Calculated properties

With rev-vdW-DF2//r²SCAN+rVV10, we obtain for the removal of one surface atom as SiO(g) on O/NiSi(010) (coverage 0.9 atoms nm⁻², clean starting surface, Pnma cell with b shortest) (1.13 nm² surface cell) (remark: not checked against measurements; a rebuilt layer, which a real surface needn't reach; an upper bound; the starting surface has a lower form) an energy of removal at the most favourable site found, using surface ligands where any are needed of 3.75 eV.
With r²SCAN+rVV10, we obtain for the band of the rock of CH3 bonded to N (mixed with the antisymmetric N-C stretch of CH3 bonded to N; the lower in wavenumber of 2 such; 3 modes per cell) at the reacting site after the step SiMe3(NMe2) → SiMe3* + NMe2* on clean (-111) surface of HfO₂ in the monoclinic phase (cell area 1.3 nm²) (remark: such values missed their lab check in r2SCAN+rVV10; the product may have lower forms) a ν̃_harm of the band's lowest-wavenumber component of 1117 cm⁻¹ and an ω_harm (highest mode of the band) of 1141 cm⁻¹.
With r²SCAN+rVV10, we obtain for the etch step (*N)2SiF2 + HF(g) + HF(g) → (*N)SiF3 + *NH + HF(g) (HF breaking the Si-N back bond, with a second HF as the proton's relay; once the site has reacted with 1 HF) on amorphous Si₃N₄ substrate covered with NH₂ at 4.3 per nm² and NH at 4.3 per nm² (Si site, starting coordination 2 F (1.59, 1.61 Å) + 2 N (1.73, 1.75 Å), rupture of the 1.73 Å bond, lateral cell area 1.16 nm²) (remark: not checked against measurements; one patch of a glass that a learned potential made; one site of one small amorphous model; the surface is metastable, as it has a lower form) a rxn energy (sep. reactants → sep. products, best site found) of -1.44 eV.
With GGA-PBEsol, we obtain for the band of the bend of OH bonded to Mo and Si (one mode per cell) at the reacting site before the step O-H* + O-MoOCl3* → (O)2MoOCl2* + HCl (earlier: MoOCl4 binds at O-H and loses Cl as HCl) on amorphous SiO2 with 4.1 OH per nm² (1.5 nm² cell) (remark: not checked against measurements; one small patch, and a learned potential made the glass; rough, from few k-points) an IR intensity per cell summed over both in-plane directions of 95 km/mol.
Calculations on oxygen-vacancy–nitrogen complex near the interface of an amorphous Hf₀.₅Zr₀.₅O₂ film on amorphous SiO₂ (1.2 Å into the a-Hf₀.₅Zr₀.₅O₂ from interface 1) with HSE (remark: one site in one model; the defect moves or rebonds away from this site; this method missed its lab check) yield an isotropic N-14 hyperfine coupling constant of the atom with the largest spin density, charge state +3 of 10.3 MHz.
Calculations on rhodium thermal ALD on the Rh(100) surface by alternating Rh(CH₂CHCH₂)₃ and CH₃OH pulses (doses: 10 Pa for 2 s then 100 Pa for 10 s, with 5 s purges) with a mean-field microkinetic model on r²SCAN+rVV10//rev-vdW-DF2 (worse than guessing on published processes) (remark: this model missed its lab check; the precursor already loosens a ligand as it lands; the model has no sink for the precursor's carbon, so any that stays limits growth; saturation is unsure, as dense layers rebuild the surface; no growth of Rh, with solid C favoured; that may be false, as this functional puts deposition too far uphill) yield a net areal density of Rh atoms added per cycle at 100 °C of 0.00 atoms/nm², a net areal density of Rh atoms added per cycle at 200 °C of 0.00 atoms/nm², a net areal density of Rh atoms added per cycle at 300 °C of 0.00 atoms/nm² and a net areal density of Rh atoms added per cycle at 400 °C of 0.00 atoms/nm².
With LAK on r²SCAN geometries, we obtain for an O atom (bonded to 4 In at 2.10 to 2.34 Å) in amorphous In-Zn-O with In:Zn = 5:1 (pristine structure from quench run 4) (remark: such values missed their lab check; a learned potential made the glass) a ¹⁷O quadrupolar coupling constant C_Q of 2.36 MHz.
Calculations on a Ga atom occupying a Zr lattice site adjacent to a C atom occupying an O lattice site in m-ZrO₂ (most stable geometry for each charge state) with DD-r²SCAN (remark: not checked against measurements) yield a (2+/+) defect level above the top of the valence band of 3.61 eV, a d(ET − EV)/dp, +2/+1 level of -8 meV/GPa and a pressure derivative of the (+2/+1) level depth below the conduction-band minimum of 10 meV/GPa.
Calculations on an ordered alloy with Ti on 1 of 16 Ru sites in Ru [P63/mmc] (neutral Ru15Ti cell of symmetry P-6m2) with GGA-PBEsol yield an average cell edge a reduced to the host unit cell of 2.694 Å and an average lattice constant ⟨c⟩ in terms of the host cell of 4.270 Å.
Calculations on an Ta atom occupying an Mo site in amorphous Mo₂C (mean value over the sites sampled) with r²SCAN (remark: not checked against measurements; a learned potential made the glass) yield a substitution energy relative to bulk Ta and bulk Mo of -0.51 eV.
Calculations on the reaction CH3CH2I* → CH3CHI* + H* on Mo(110) precovered with 5.3 I per nm² (1.12 nm² cell) with optB88-vdW//rev-vdW-DF2 (remark: the same calculation in rev-vdW-DF2 missed its lab check on clean surfaces' barriers; the barrier may be too high, as the path starts above the reactants' lowest state; the layer rearranges into a higher form than its reference, and a lower one may exist; the clean surface's value is doubtful) yield a transition-state energy relative to that on the clean surface, both referenced to the gas phase of 1.49 eV.
With r²SCAN+rVV10//rev-vdW-DF2, we obtain for the reaction Ir(acac)3(g) + 9 H2O(g) → Ir(s) + 15 CO(g) + 39/2 H2(g) (acac: acetylacetonate) (remark: this method missed its lab check, putting depositions too far uphill) an E_elec(products) − E_elec(reactants) of 26.74 eV, a free energy change of the reaction at 200 °C, 1 bar of each gas of 6.05 eV, a free energy change of the reaction at 300 °C, 1 bar of each gas of 2.71 eV and a free energy change of the reaction at 400 °C, 1 bar of each gas of -0.67 eV.
Calculations on a Sn atom occupying a Te lattice site in cubic ZnTe (charge state -2, free-carrier scattering neglected) with r²SCAN + T-matrix and Boltzmann transport (remark: this method missed its lab check on dopants that give free carriers; the defect's scattering is probably a little low; the change in the bonds probably reaches beyond the atoms calculated) yield a lattice thermal conductivity κL (300 K, 1e17 defects/cm³) of 18.1 W/m·K, a phonon thermal conductivity at room temperature and a defect density of 1 × 10¹⁸ cm⁻³ of 18.0 W/m·K, a lattice thermal conductivity κl (300 K, 1e19 defects/cm³) of 17.4 W/m·K, a phononic thermal conductivity at room temperature with 1 × 10²⁰ defects per cubic centimeter of 13.7 W/m·K and a κL at room temperature with 1 × 10²¹ defects/cm³ of 6.51 W/m·K.
With r²SCAN ΔSCF on r²SCAN+rVV10 geometries, we obtain for an F atom (in CF2; bonded to C; one of 2 alike) of reacted CF2 (inserted into a surface Si-Si bond) on F–Si(100)(2×1) with one Si–F bond per dimer atom (surface concentration Γ = 0.85 nm⁻²) (remark: not checked against measurements; other products may be lower) a F 1s binding energy minus that of F bonded to C in gaseous CF₂ of -3.37 eV, a ΔBE_initial(F 1s) vs. F bonded to C in CF₂(g) of -0.61 eV and a F 1s core-level shift minus its initial-state part, relative to F bonded to C in gas-phase CF₂ of -2.76 eV.
Calculations on Li on Ga's site next to interstitial H in wurtzite GaN [P63mc] (charge -1, atom: N with 1 H at 1.01 Å and 3 Ga at 1.95 Å, 1.0 Å from the defect) with r²SCAN yield a net Bader charge on N in the ground state of -1.49 e and a change in N Bader charge relative to the perfect crystal of 0.12 e.
With HSE, we obtain for a substitutional S atom in cubic C [Fd-3m] (overall spin moment 0 μB when the defect charge is 0, 1 μB when it is -1) (remark: such values missed their lab check) an emission linewidth at 0 K for hole capture by the -1 charge state of 0.31 eV.
Calculations on a Cl atom occupying a C lattice site adjacent to an As atom occupying a Si lattice site in 4H-SiC [P6₃mc] (4H polytype, charge +2, Cs symmetry, atom: the defect's Cl, with 3 Si and 1 As as neighbours) with r²SCAN yield a largest eigenvalue of the on-site force-constant matrix (all other atoms held fixed) of 11.9 eV/Å², a middle eigenvalue of the on-site force-constant matrix with all other atoms held fixed of 11.7 eV/Å² and a self-force constant along the softest principal axis with the rest of the lattice frozen of 10.3 eV/Å².
With HSE06-D3(BJ)//r²SCAN+rVV10 with a ωB97M-V cluster correction, we obtain for the etch step H(g) → H (on its neighbour Si), with the surface's Ge-Si parted (the first reaction of H• near the Ge-Si dimer bond of (*Si)2(*SiCl)GeCl) on Si₀.₅Ge₀.₅(100) 2×1 with a single Cl bonded to each dimer atom (near the site: one Si atom starts bonded to Cl at 2.04, Ge at 2.38, Ge at 2.39, Ge at 2.46 Å, 1.22 nm² cell) (remark: not checked against measurements; its electronic state is in doubt; one random arrangement of the alloy) an energy of reaction, separated reactants to product of -1.15 eV.
Calculations on C_N at the perfect basal screw dislocation in hexagonal AlN [P6₃mc] (Burgers vector 1/3⟨11-20⟩, line along ⟨11-20⟩, core structure: shuffle set, in the middle of a six-membered ring, one defect per 12.4 Å of line) with r²SCAN yield a distance between carbon and its closest atom in the bulk, charge -1 of 1.89 Å and a net charge on the carbon atom from Löwdin population analysis, for the bulk defect with total charge -1 of -1.24 e.